Simulation summary

Formula  Space group  System  Theory  Result
C16H8N2  P-1  at 3 GPa  DD-r²SCANH  calculated band gap 2.4 eV
Fe₂Sr₃O₄Br₂  I4/mmm  -  r²SCAN  magnetization M 0.7 μB per atom